Q: What does PBE0-D3(BJ)/SMD//B3LYP-D4 give for hydrolysis of the Si–N bond in the silicon nitride cluster model SiF3-NHSiH3 by water in aqueous solution (pure water, 6 explicit water molecules added, via the associative pathway) (remark: this method missed its lab check; in ωB97M-V/SMD it lies below a neighboring minimum, so is no barrier from that side; the vibrations don't confirm a saddle)?
A: The Gibbs energy of the first transition state relative to the separated reactants (Si-O forms and H transfer, 25 °C) is 25.6 kJ/mol.

Q: What does r²SCAN give for H interstitial in amorphous In-Ga-Sn-O (In:Ga:Sn = 4:1:1) (remark: a learned potential made the glass; not checked against measurements; the RPA puts such levels lower in energy)?
A: The standard deviation over sites of the transition level (+1/-1, counting only the hydride at -1) is 0.25 eV.

Task: estimate the optB88-vdW//rev-vdW-DF2 result for the splitting of surface-bound SiH2I2 into surface-bound SiH2I and one iodine adatom on the Si termination of C54-TiSi2(111) precovered with CH3CH(CH3)O at an areal density of 4.4 nm⁻² (periodic surface cell of 1.36 square nanometres) (remark: the same calculation in rev-vdW-DF2 missed its lab check on clean surfaces' barriers; the layer has a lower arrangement that the search missed; the surface itself rearranges; counts from the reactant's rearranged layer; the top may be too high, as its layer is in a higher form than the reactant's; the search may have missed a lower arrangement of the layer; getting through the layer probably has a higher barrier; no saddle, and the path may rise further).
Answer: energy of the proposed path's top relative to the gas-phase reactant 0.69 eV

Task: estimate the r²SCAN result for an In atom (bonded to 5 O; to 6 O without the defect; 2.49 Å from the defect) at an O vacancy (charge +2; the missing O was bonded to 2 In and 1 Ga; nearest metals Ga at 2.1 Å, In at 2.5 Å, In at 2.7 Å, In at 3.1 Å and In at 3.2 Å) in amorphous indium gallium oxide with an atomic In:Ga ratio of 3:1 (remark: such values missed their lab check, which had only other elements; a learned potential made the glass).
Answer: quadrupole coupling C_Q of ¹¹⁵In -278 MHz and field-gradient asymmetry η 0.47

Q: What does optB88-vdW//rev-vdW-DF2 give for adsorbed SiHSi on Rh(100) (remark: the same calculation in rev-vdW-DF2 missed its lab check; an adsorbate has partly split)?
A: The formation energy (against SiH4(g) and H2(g)) is -4.35 eV.

Q: What does HISS give for interstitial O near the interface of amorphous Al2O3 on amorphous In3GaZn2O8 (2.8 Å into the amorphous In3GaZn2O8 from interface 1, bonded to 1 In + 1 O + 1 Zn at charge +2, bonded to 1 Al + 2 In + 1 Zn at charge -2) (remark: one site in one model; the glass itself may hold the carrier; not converged with the cell's size; the same calculation in HSE06 missed its lab check)?
A: The transition level above valence band of amorphous In3GaZn2O8 (+2/+1) is 0.31 eV.

Task: estimate the PBEsol result for the Ga adatom on single-layer 1T-PtS2 (remark: the same calculation in r2SCAN+rVV10 missed its lab check on metal adatoms).
Answer: adsorption energy from the free atom (negative if bound) -2.031 eV

Q: What does r²SCAN with HSE06 band edges give for interstitial Cr in zinc-blende GaP (F-43m) (in the growth that favours it most, with chemical potentials relative to the elements of -0.19 eV for Cr) (remark: a lower state may be missing; the defect may not keep this charge in a larger cell; not checked against measurements)?
A: The formation energy with Fermi level at valence band top (charge -2) is 8.47 eV.

Q: What does RPBE give for diffusion of the pair of substitutional Ag and a vacancy on Al sites along the coincidence interface of Al3Sc(111) with O-terminated α-quartz SiO2(0001) (3:4 coincidence cell, rotation angle 30°, SiO2 strained by 1.7% and 1.7%) (remark: the same calculation in r2SCAN missed its lab check; an idealized interface; a lower structure may exist)?
A: The segregation energy from the same defect in bulk Al3Sc (negative if bound) is -1.81 eV.

Q: What does HSE06 on r²SCAN geometries give for an O atom (bonded to 3 Ga; 3.05 Å from the defect) at an O vacancy holding one H (charge -1; as H on metal; the missing O was bonded to 1 In and 2 Ga; nearest metals Ga at 1.7 Å, In at 1.8 Å, Ga at 2.2 Å, Ga at 3.2 Å and Ga at 3.3 Å) in amorphous In-Ga oxide (In:Ga = 1:5) (remark: such values missed their lab check; a learned potential made the glass; metals trap two of the electrons, and in HSE06 such forms are almost never as stable as charge +1)?
A: The quadrupole coupling C_Q of ¹⁷O is 6.89 MHz.

Task: estimate the r²SCAN+rVV10 result for the reaction SH* → S* + H* (decomposition of an adsorbed fragment; the group's H moves to a surface As atom that is three or more bonds from its site, and its S atom bonds to a surface Al atom that is two bonds from its site) at two bonded surface atoms (Al-SH and As-H) on otherwise clean AlAs(110) (1.36 nm² cell) (remark: the saddle covers only part of the step; so low a frequency is only rough).
Answer: lower bound on the transition state's imaginary frequency 107 cm-1

Q: What does HSE06 give for a Sc–Zr defect pair (Sc_Al–Zr_Al) in AlN (most stable configuration of each charge state) (remark: not checked against measurements)?
A: The relaxation volume (charge 0) is 17.1 Å³, the slope of the formation energy with tensile biaxial strain in the (001) plane (charge 0) is -376 meV/%, the slope of the formation energy with tensile strain under uniaxial stress along [100] (charge 0, minimum over orientations) is -153 meV/% and the slope of the formation energy with tensile strain under uniaxial stress along [100] (charge 0, maximum over orientations) is -110 meV/%.

Task: estimate the harmonic transition-state theory on RPBE//rev-vdW-DF2 result for the reaction Ti(N(CH3)2)2Cl2* → Ti(N(CH3)2)2Cl* + Cl* on Al-terminated Al3Ti(110) precovered with 8.6 C per nm² (periodic surface cell of 1.4 square nanometres) (remark: the surface itself rearranges; the layer rearranges into a higher form than its reference, and a lower one may exist; an adsorbed state may be short-lived; the layer rearranges into a lower form than its reference; the layer has a lower arrangement that the search missed; the barrier may be too high, as the path starts above the reactants' lowest state; counts from the reactant's rearranged layer; may include a further rebuilding of the surface; the barrier may be too low, as DFT didn't follow the whole path).
Answer: log10 of the backward rate constant in s⁻¹ (300 °C, per site at unit coverages) 3.0

Q: What does r²SCAN give for an O atom (bonded to 1 Ga and 2 Zn; 3.67 Å from the defect) at interstitial H (charge +1; as a hydroxyl; nearest metals Zn at 2.4 Å, Ga at 2.5 Å, In at 2.7 Å, In at 2.7 Å and In at 3.0 Å) in amorphous In-Ga-Zn oxide (In:Ga:Zn = 5:1:6) (remark: such values missed their lab check; a learned potential made the glass; includes a lasting rearrangement of the glass)?
A: The quadrupole coupling C_Q of ¹⁷O is 3.56 MHz and the field-gradient asymmetry η is 0.67.

Task: estimate the PBEsol on HSE06 geometries result for a Mn–P defect pair (Mn_Ga–P_N) in GaN (charge +2, spin 1, about C3v symmetry, nucleus: Ga with 4 N at 1.91 to 2.02 Å, 2.96 Å from the atom with the most spin, mean of 3 alike) (remark: the isotropic part lacks core polarization).
Answer: isotropic ⁶⁹Ga hyperfine coupling a 32.1 MHz and axial ⁶⁹Ga hyperfine coupling b (A∥ = a + 2b) 3.20 MHz

Task: estimate the DD-PBE0 on HSE06 geometries result for an Ag–N defect pair (Ag_Zn–N_O) in ZnO (charge 0, spin 1, about C1 symmetry, nucleus: Zn with 3 O at 1.95 to 1.98 Å and 1 N at 1.97 Å, 1.97 Å from the atom with the most spin) (remark: the ground state is unsure; the isotropic part lacks core polarization).
Answer: isotropic ⁶⁷Zn hyperfine coupling a -12.4 MHz and axial ⁶⁷Zn hyperfine coupling b (A∥ = a + 2b) 1.53 MHz

Q: What does HSE06 on r²SCAN geometries give for a Zn atom (bonded to 4 O and 1 H; to 4 O without the defect; 2.00 Å from the defect) at interstitial H (charge -1; as H on metal; nearest metals In at 1.9 Å, Zn at 2.0 Å, In at 2.2 Å, In at 3.2 Å and In at 3.2 Å) in amorphous indium zinc oxide with an atomic In:Zn ratio of 1:2 (remark: such values missed their lab check; a learned potential made the glass; usually not the lowest form at this charge)?
A: The quadrupole coupling C_Q of ⁶⁷Zn is -19.8 MHz.

Q: What does TASK on r²SCAN+rVV10 geometries give for HfS2 (P-3m1) with 2.08% of the S sites occupied by As (6.2×10²⁰ cm⁻³) (layered crystal in bulk form, neutral dopant superlattice, r2SCAN+rVV10 cell parameters of the undoped host, SOC excluded) (remark: not checked against measurements; the valence band edge is ill-defined)?
A: The shift on doping of the lowest level into which the valence band edge splits (minority spin) is -0.116 eV, the spectral weight of the lowest level into which the valence band edge splits (minority spin) is 61 %, the shift on doping of the second-lowest level into which the valence band edge splits (minority spin) is 0.144 eV, the spectral weight of the second-lowest level into which the valence band edge splits (minority spin) is 12 %, the shift on doping of the third-lowest level into which the valence band edge splits (minority spin) is 0.912 eV and the spectral weight of the third-lowest level into which the valence band edge splits (minority spin) is 19 %.

Task: estimate the r²SCAN result for an O atom (bonded to 1 In and 2 Ga at 1.81 to 2.14 Å) in amorphous indium gallium oxide with an atomic In:Ga ratio of 1:2 (defect-free quenched configuration #6) (remark: such values missed their lab check; a learned potential made the glass).
Answer: quadrupole coupling C_Q of ¹⁷O 5.17 MHz and field-gradient asymmetry η 0.36

Q: What does harmonic transition-state theory on rev-vdW-DF2 give for the reaction MoCp(CO)2(NO)* → Mo(CO)2(NO)* + (Cp)* on Mo(110) precovered with 4.6 NH per nm² (1.75 nm² cell) (remark: this method missed its lab check on clean surfaces' barriers; an adsorbed state may be short-lived; the barrier may be far too high, as the path may not begin at the reactant's lowest pose; DFT didn't follow the whole path; may be too fast, as any rise to the separated fragments isn't counted)?
A: The log10 of the forward rate constant in s⁻¹ (200 °C) is -13.1, the log10 of the forward rate constant in s⁻¹ (300 °C) is -8.4 and the log10 of the forward rate constant in s⁻¹ (400 °C) is -5.1.

Task: estimate the HSE06-D3(BJ) on r²SCAN+rVV10 geometries result for a van der Waals bilayer of WSSe in AbA BcB registry with the S sides of its two S-W-Se layers facing each other (ε_biaxial = +2%, registry given bottom first, anions in caps) (remark: not checked against measurements).
Answer: electrostatic potential step (vacuum above minus below) -62.5 mV

Task: estimate the r²SCAN-D4//ωB97X-D3(BJ) result for the reactant complex of the gas-phase abstraction Pt(MeCp)(CH3)3 + O → Pt(cyclo[C(CH2)CHCHCHCH])(CH3)3 + OH (triplet) (remark: not checked against measurements).
Answer: enthalpy at 298 K relative to the separated reactants -101.1 kJ/mol

Task: estimate the PBE0-D3(BJ)//ωB97X-D3(BJ) result for dissociative ionization of gas-phase GaCl2(hmds) via e⁻ + GaCl2(hmds) → GaCl2 + hmds⁺ (rearranged isomer) + 2 e⁻ (hmds: bis(trimethylsilyl)amido) (remark: not checked against measurements).
Answer: thermochemical threshold energy at 0 K 9.44 eV

Q: What does r²SCAN ΔSCF give for a C–Mg defect pair (C_B–Mg_B) in c-BN (charge 0, atom: N with 1 C at 1.43 Å, 2 B at 1.55 Å and 1 Mg at 1.84 Å, 1.4 Å from the defect) (remark: such values missed their lab check)?
A: The core-level N 1s binding-energy shift (relative to the perfect crystal) is -0.06 eV, the initial-state part of the N 1s shift (relative to the perfect crystal) is -0.23 eV and the final-state (screening) part of the N 1s shift (relative to the perfect crystal) is 0.17 eV.

Task: estimate the HSE06 (relaxed in HSE06) result for V_O in a-In-Zn-O (In:Zn = 5:1) (remark: a learned potential made the glass; not checked against measurements; the RPA puts such levels lower in energy; some of its traps are shallow in r2SCAN, and may ionise in a larger cell; leaves out sites that trap nothing; at some sites another trap is over 1 eV lower).
Answer: standard deviation over sites of the transition level (+2/0) 0.45 eV

Task: estimate the ωB97M-V/SMD//B3LYP-D4 result for neutral Ge–Si bond hydrolysis in Ge(SiH3)(OH)2–SiH3 (SiGe cluster model) in water (direct reaction in pure water with no adduct, 4 more waters included explicitly, alternative to the lowest route found) (remark: this method missed its lab check; ωB97M-V's barriers for Ge and SiGe are far above those from measured etch rates).
Answer: Gibbs energy barrier at 25 °C (largest rise from the reactants or any minimum reached first) 157.3 kJ/mol

Q: What does ωB97M-V/SMD//B3LYP-D4 give for the second transition state in the aqueous cleavage of the Si-H bond of SiH2(SiH3)-H (a cluster model of silicon) by water (helped by NH3) (3 further explicit waters, etchant at 1 mol/L, associative path; at this point: Si-N forms, Si-H breaks and H transfer)?
A: The Si-H Wiberg bond order (bond to the leaving group) is 0.28, the intrinsic atomic orbital charge on the central Si is 0.74 e, the intrinsic atomic orbital charge on the leaving H is -0.28 e and the Si-N Wiberg bond order (forming bond) is 0.03.

Q: What does ωB97M-V//ωB97X-D3(BJ) give for the homogeneous gas reaction RhCl3 + GeH3 → RhCl2 + GeH3Cl (abstraction route) (remark: this method missed its lab check on transition metals' reaction enthalpies; a ground state's spin is unsure)?
A: The reaction enthalpy at 298 K is -221.5 kJ/mol, the Gibbs energy of reaction at 100 °C and 1 bar is -218.2 kJ/mol, the Gibbs energy of reaction at 200 °C and 1 bar is -217.2 kJ/mol, the Gibbs energy of reaction at 300 °C and 1 bar is -216.2 kJ/mol and the Gibbs energy of reaction at 400 °C and 1 bar is -215.2 kJ/mol.

Task: estimate the HSE06 on r²SCAN geometries result for an In atom (bonded to 5 O; 2.97 Å from the defect) at two interstitial H from a split H2 (charge 0; as one H on metal and a hydroxyl; the metals nearest to either H are Zn at 1.6 Å, Zn at 1.7 Å, In at 2.6 Å, Zn at 2.6 Å and In at 2.6 Å) in amorphous indium zinc oxide with an atomic In:Zn ratio of 2:1 (remark: such values missed their lab check, which had only other elements; a learned potential made the glass).
Answer: quadrupole coupling C_Q of ¹¹⁵In -234 MHz

Q: What does HSE06 give for a S–vacancy defect pair (S_Ge–V_Ge) in Ge (at the measured lattice, charge +1, spin 1/2, about Cs symmetry, nucleus: Ge with 4 Ge at 2.45 to 2.46 Å, 4.16 Å from the atom with the most spin) (remark: probably depends on the cell's size; sensitive to the k-mesh)?
A: The net spin on the atom (in its Voronoi cell) is 0.034 electrons, the net s spin on the atom (in its PAW sphere) is 0.002 electrons, the net p spin on the atom (in its PAW sphere) is 0.020 electrons and the net d spin on the atom (in its PAW sphere) is 0.001 electrons.

Q: What does HSE06 give for the P interstitial (P_i) in Al8SbAs7 (F-43m, cubic) (ordered compound, μi set to the pure elements) (remark: a lower state may be missing; not checked against measurements)?
A: The formation energy with Fermi level in mid gap is 2.89 eV, the most stable charge with Fermi level in mid gap is 0.00 e, the formation energy with Fermi level at valence band top (charge +1) is 2.07 eV, the formation energy with Fermi level at valence band top (charge 0) is 2.89 eV and the formation energy with Fermi level at valence band top (charge -1) is 3.77 eV.

Task: estimate the HSE06-D3(BJ)//r²SCAN+rVV10 result for the etch step (*N)2(*NH)Ge(NH2) + HF(g) + H2O(g) → (*N)2(*NH)GeF + H2O(g) + NH3(g) (HF replacing NH2, with H2O as the proton's relay; Ge in place of the reacting Si atom) on NH2/NH-terminated β-Si3N4(0001) (6.0 NH2/nm², 6.0 NH/nm²) (lateral cell size: 1.50 nm²) (remark: r2SCAN+rVV10 missed its lab check on barriers).
Answer: activation barrier (from the adsorbed state) 0.99 eV